Calculated properties

Task: estimate the RPBE//rev-vdW-DF2 result for the reaction BH2I* → BHI* + H* on Mo(111) (remark: the path may rise further; only an estimate, as no saddle converged; a reactant or product has no intact minimum; further bonds break past the saddle).
Answer: apparent activation energy relative to the gas-phase reactant -0.12 eV

Q: What does ωB97M-V//ωB97X-D3(BJ) give for gaseous CrOF4 (name: tetrafluorooxochromium)?
A: The energy of the optimised anion relative to the vertically formed anion is -0.34 eV.